First-principles data

We ran RPBE//r2SCAN+rVV10 on the reaction H* + H* → H2(g) (recombinative desorption) at two neighbouring rebonded atoms at a step's foot (Si-H and Ge-H) on otherwise clean, 2×1-reconstructed (001) face of silicon with rebonded steps of type SB (lateral cell area of 4.73 nm²) (remark: r2SCAN+rVV10 missed its lab check on barriers; a structure isn't fully relaxed; the steps were kept buckled, though a level form with spins is lower in some methods) and found that its activation barrier is 1.62 eV and its barrier for the back reaction of the adsorbed products is 0.31 eV.
When lanthanum-doped wurtzite AlN (4.17% of cation sites) (cell relaxed to zero stress, single Al46La2N48 SQS, all units switched together via the layered hexagonal phase) is calculated with LDA (remark: the same calculation in r2SCAN+rVV10 missed its lab check; real films switch at far lower fields), the forward-switching intrinsic Ec, from the steepest gradient of the energy–polarization path is 29.0 MV/cm and the homogeneous-switching coercive field from the path's steepest slope, backward is 28.9 MV/cm.
When indium-doped wurtzite GaN (33.3% of cation sites) ((0001) thin film under -1% biaxial strain, one quasirandom Ga32In16N48 supercell, monodomain state) is calculated with r2SCAN (remark: the same calculation in r2SCAN+rVV10 missed its lab check), the out-of-plane d33,f of a substrate-clamped film is 2.28 pm/V.
We ran LAK ΔSCF on r2SCAN geometries on an O atom (of a hydroxyl; neighbours Ga at 1.86 Å (which has 4 O), Ga at 1.91 Å (4 O); H at 1.046 Å; 1.05 Å from the defect) at an O vacancy holding two H (charge +2; as one H on metal and a hydroxyl; the missing O was bonded to 1 In, 1 Ga and 1 Zn; nearest metals Zn at 1.9 Å, Ga at 2.0 Å, In at 2.5 Å, Ga at 2.7 Å and Ga at 3.1 Å) in InGaZnO4 with an amorphous structure (remark: a learned potential made the glass; without the cell's charged background, about 0.2 eV higher per unit of positive charge) and found that its O 1s core-level binding energy shift relative to the O average in the defect-free film is 1.98 eV.
When the gas-phase protolysis Pt(MeCp)(CH3)3 + HCl → Pt(MeCp)(CH3)2Cl + CH4 is calculated with ωB97X-D3(BJ), the relative entropy ΔS of the singlet TS in step 1 of 2 at 298 K and 1 bar (separated reactants as zero) is -164.5 J/(mol K) and the zero-point correction to the barrier measured from the separated reactants for step 1 of 2 on the singlet pathway is 4.3 kJ mol⁻¹.
When a Zn atom (with a share of the trapped electrons; neighbours O at 1.95 and 1.96 Å; H at 2.00 Å; nearest metal Zn at 2.46 Å; 1.44 Å from the defect) at an O vacancy holding one H (charge -1; as H on metal; the missing O was bonded to 4 Zn; nearest metals Zn at 1.4 Å, Zn at 1.6 Å, Zn at 1.8 Å, Zn at 2.2 Å and Zn at 3.6 Å) in amorphous Ga-Zn oxide (Ga:Zn = 1:5) is calculated with LAK on r2SCAN geometries (remark: such values missed their lab check; a learned potential made the glass; metals trap two of the electrons, and in HSE06 such forms are almost never as stable as charge +1), the ⁶⁷Zn quadrupolar coupling constant C_Q is 30.6 MHz and the ηQ is 0.59.
When the gas-phase dissociative ionization e⁻ + IrCl(NH2) → IrCl⁺ + NH2 + 2 e⁻ is calculated with r2SCAN-D4//ωB97X-D3(BJ) (remark: not checked against measurements; a ground state's spin is unsure), the 0 K thermochemical threshold energy is 12.63 eV.
When an O vacancy near the interface of amorphous Al2O3 on amorphous InGaZn4O7 (3.7 Å into the amorphous InGaZn4O7 from interface 1, at a site bonded to 1 In + 3 Zn, Fermi level at the VBM of amorphous InGaZn4O7, against O2 molecules) is calculated with HISS (remark: one site in one model; not converged with the cell's size; a lower structure may be missing; not checked against measurements), the ΔHf (q = +2) is -1.89 eV.
We ran rev-vdW-DF2 on an adlayer of cod on Al-terminated θ-CuAl2(001) (1.83 nm² cell, cod: 1,5-cyclooctadiene) and found that its Φ(θ = 2.2 nm⁻²) is 4.24 eV, its average Bader charge per adsorbate at a coverage of 2.2 nm⁻² is -1.30 e, its Φ(θ = 2.7 nm⁻²) is 4.33 eV, its average Bader charge per adsorbate at a coverage of 2.7 nm⁻² is -1.28 e, its Φ(θ = 3.3 nm⁻²) is 4.30 eV and its average Bader charge per adsorbate at a coverage of 3.3 nm⁻² is -1.26 e.
When the reaction O-H* + Ru(cymene)(chd) → O-Ru(chd)(cymene·H)* (Ru(cymene)(chd) = (1,3-cyclohexadiene)(p-cymene)ruthenium) at a full inhibitor layer of acetic acid (bound by AcOH + OH* → C2H3O2* + H2O; 3.4 per nm²) on amorphous SiO2 with 4.1×10¹⁴ OH/cm² (1.45 nm² surface unit cell, gas-phase pressure of 10 Pa) is calculated with transition-state theory on rev-vdW-DF2//r2SCAN+rVV10 (remark: not checked against measurements; an unconfirmed saddle; one patch of a glass that a learned potential made; the slab has a lower form; with estimated vibrations), the common logarithm of the forward reaction rate coefficient (per second, from the adsorbed state) at 250 °C is -14.3.
When Al2YSi2 (P-3m1, trigonal) (after r2SCAN structural relaxation) is calculated with LAK, the specific Sharvin conductance, (0001) plane is 0.143 ×10¹⁵ S/m², the specific Sharvin conductance, (10-10) plane is 0.520 ×10¹⁵ S/m², the specific Sharvin conductance, (11-20) plane is 0.525 ×10¹⁵ S/m² and the specific Sharvin conductance, (10-11) plane is 0.461 ×10¹⁵ S/m².
We ran LAK + Boltzmann transport with a constant mean free path on Au4Ca3 (R-3, rhombohedral) (after r2SCAN structural relaxation) (remark: the same calculation in r2SCAN missed its lab check) and found that its effective carrier density derived from the magnitude of the averaged Hall coefficient at 295 K is 1.90 ×10²² cm⁻³ and its μH(295 K) per nm of mean free path is 1.45 cm²/Vs.
We ran HSE06 on O vacancy with 2 added H atoms near the amorphous SiO2/amorphous InGaZnO4 interface (0.7 Å from interface 2 on the amorphous InGaZnO4 side) (remark: one site in one model; a lower structure may be missing; the passivant doesn't stay bonded at the defect; includes a wider rearrangement of the stack; an unsure charge correction; its depth differs with its charge; not checked against measurements) and found that its binding energy, positive = bound, referenced to 2 separate H interstitial atoms 4.1 Å into the amorphous SiO2, at EF = EV(a-InGaZnO4) is 1.42 eV and its binding energy (positive if bound) relative to 2 separate atoms of interstitial H 4.1 Å into the amorphous SiO2, Fermi level at the CBM of amorphous InGaZnO4 is 1.42 eV.
We ran PBE0-D3(BJ) on r2SCAN+rVV10 geometries on the reaction Hf-O + NH3 → Hf-NH2 + H-O of one molecule with one Hf-O bond in amorphous-phase HfSiO4 (one site selected for a low-lying transition state and product, d(Hf–O) = 1.97 Å, ∠Hf–O–Hf = 107°, attacked Hf with 6 O neighbors, leaving O with 2 Hf) (remark: a learned potential made the glass; the attacked bond doesn't fully break) and found that its theoretical Eg (Γ point, TS) is 5.58 eV and its theoretical Γ-point band gap of the product supercell is 6.80 eV.
When a rutile cell of 8 TiO2 formula units in which 2 In and 1 W occupy Ti sites (most stable configuration found, fully relaxed cell, orthorhombic Imm2) is calculated with r2SCAN+rVV10 (remark: not checked against measurements), the ECoN(W) is 4.8, the maximum displacement of tungsten atoms from their ideal sites is 0.27 Å, the mean In–X distance (X = bonded atom) is 2.129 Å, the minimum In bond distance d_min is 2.115 Å, the ECoN(In) is 6 and the maximum displacement of indium atoms from their ideal sites is 0.11 Å.
When a Ta atom (in Cl4Ta; bonded to 4 Cl, and to 4 W of the surface) of reacted TaCl5 (split into Cl4Ta (on W) and Cl (on W)) on bare W(110) surface (adsorbate coverage of 0.88 per nm²) is calculated with PBEsol ΔSCF on r2SCAN+rVV10 geometries (remark: its lab check passed, but had no case like this; its calibration, in a metal, may not carry over; other products may be lower; less sure for a transition metal in a compound), the BE(Ta 4f7/2) relative to the Fermi edge with single-line experimental calibration is 23.47 eV.